When a surface O atom (bonded to Si, and to Si of the adsorbate; 0.3 Å below the adsorbate-free surface's top heavy atom; one of 2 alike) beside the adsorbed product of the step O-H* + O-Si(OEt)3* → (O)2Si(OEt)2* + EtOH (earlier: Si(OEt)4 binds at O-H and loses OEt as EtOH) on amorphous SiO2 with 4.1 OH per nm² (coverage 0.69 per nm²) is calculated with HSE06 ΔSCF on r2SCAN+rVV10 geometries (remark: its lab check passed, but had no case like this; one small patch, and a learned potential made the glass; the surface is metastable, as it has a lower form; the product may have lower forms), the O 1s XPS peak position on a binding-energy scale zeroed at the adsorbate-free surface's vacuum level and calibrated with one measured line is 538.26 eV and the O 1s chemical shift referenced to the substrate's own O 1s line is 0.09 eV.
We ran PBEsol ΔSCF on r2SCAN+rVV10 geometries on a surface O atom (bonded to H and Hf, and to Hf of the adsorbate; level with the adsorbate-free surface's top heavy atom; one of 2 alike) beside intact adsorbed HfCl4 on amorphous HfO2 with 6.7 OH groups/nm² (adsorption density 0.84 nm⁻²) (remark: its lab check passed, but had no case like this; one small patch, and a learned potential made the glass) and found that its O 1s XPS peak position on a binding-energy scale zeroed at the adsorbate-free surface's vacuum level and calibrated with one measured line is 536.55 eV and its O 1s chemical shift referenced to the substrate's own O 1s line is 2.03 eV.
When an O atom (bonded to C, and to Al of the surface) of intact adsorbed acetylacetone (enol) on amorphous Al2O3 surface with F at an areal density of 7.2 atoms/nm² (adsorption density 0.90 nm⁻²) is calculated with r2SCAN ΔSCF on r2SCAN+rVV10 geometries (remark: its lab check passed, but had no case like this; one small patch, and a learned potential made the glass; the surface is metastable, as it has a lower form), the O 1s XPS peak position on a binding-energy scale zeroed at the adsorbate-free surface's vacuum level and calibrated with one measured line is 538.56 eV, the O 1s chemical shift referenced to the substrate's own O 1s line is 0.84 eV, the initial-state O 1s chemical shift referenced to the substrate signal is 0.50 eV and the O 1s final-state shift vs. the substrate line is 0.34 eV.